DFT results

## V3HfN4 (R-3m, no. 166)
PET-MAD-S 1.6 (machine-learned potential) results
minimum optical phonon frequency ω_min at the Γ point (imaginary modes negative): -247.4 cm-1

## Ta2O5 (Cmmm, no. 65), +2.25% biaxial (001) strain at constant perpendicular cell length
revPBE results
minimum optical phonon frequency ω_min at the Γ point (imaginary modes negative): -109.9 cm-1
mean high-frequency relative permittivity: 5.401
isotropically averaged refractive index n(λ → ∞): 2.324
expt.: unstrained Ta2O5 (phase not stated): electronic permittivity 4.8, refractive index 2.28 (at 400 nm)

## MgZnTe2 (P-4m2), +1% biaxial strain in the (001) plane
GGA-PBEsol results
minimum optical phonon frequency ω_min at the Γ point (imaginary modes negative): 55.34 cm-1
mean high-frequency relative permittivity: 7.175
isotropically averaged refractive index n(λ → ∞): 2.679

## RuWTa2 (P4/mmm, no. 123), -3% uniaxial strain parallel to [110]
PET-OMat-S (machine-learned potential) results
minimum optical phonon frequency ω_min at the Γ point (imaginary modes negative): 97.90 cm-1

## rhombohedral Bi2Se3
PBE+D3(BJ) results
minimum optical phonon frequency ω_min at the Γ point (imaginary modes negative): 43.56 cm-1

## CoIrRuW (Pmmm, no. 47)
MACE-MPA-0 (machine-learned potential) results
minimum optical phonon frequency ω_min at the Γ point (imaginary modes negative): 113.5 cm-1

## Pt2ZrY (Amm2, no. 38)
SevenNet-0 (machine-learned potential) results
minimum optical phonon frequency ω_min at the Γ point (imaginary modes negative): 42.89 cm-1

## In2GaAs3 (I-4m2)
LDA results
minimum optical phonon frequency ω_min at the Γ point (imaginary modes negative): 49.83 cm-1

## GaY2BN4 (P3m1)
GGA-PBEsol results
minimum optical phonon frequency ω_min at the Γ point (imaginary modes negative): -341.4 cm-1

## GaSc5N6 (C2/m, no. 12)
PET-OMAD-S (machine-learned potential) results
minimum optical phonon frequency ω_min at the Γ point (imaginary modes negative): 102.5 cm-1

## MoSiC2 (P3m1, no. 156)
PET-MAD-S 1.6 (machine-learned potential) results
minimum optical phonon frequency ω_min at the Γ point (imaginary modes negative): 79.62 cm-1

## GaMg6LiO8 (P4/mmm, no. 123)
GGA-PBE results
minimum optical phonon frequency ω_min at the Γ point (imaginary modes negative): 136.7 cm-1
mean high-frequency relative permittivity: 3.434
isotropically averaged refractive index n(λ → ∞): 1.853
birefringence Δn (ne − no): -0.004

## In3AlNSb3 (R3m, no. 160)
LDA results
minimum optical phonon frequency ω_min at the Γ point (imaginary modes negative): 38.43 cm-1

## ordered AlSe0.75S0.25 (P3m1, no. 156)
PBE+D3(BJ) results
minimum optical phonon frequency ω_min at the Γ point (imaginary modes negative): 22.91 cm-1
mean high-frequency relative permittivity: 6.605

## K2Ca2AsP (P4mm)
MACE-MPA-0 (machine-learned potential) results
minimum optical phonon frequency ω_min at the Γ point (imaginary modes negative): 52.53 cm-1

## YLuCl6, sheet, +3% biaxial strain in its plane
GGA-PBEsol results
minimum optical phonon frequency ω_min at the Γ point (imaginary modes negative): 49.65 cm-1